## amorphous InGaZnO$_{4}$ with a low mass density of 5.53 g cm⁻³, O atom (bonded to 2 Ga and 1 Zn; 3.51 Å from the defect) at an O vacancy (charge 0; the missing O was bonded to 2 Ga and 2 Zn; nearest metals Ga at 1.2 Å, Zn at 1.8 Å, Zn at 1.9 Å, Ga at 2.6 Å and Ga at 2.9 Å)
LAK on r2SCAN geometries results
remark: such values missed their lab check; a learned potential made the glass
¹⁷O quadrupolar coupling constant C_Q: 4.53 MHz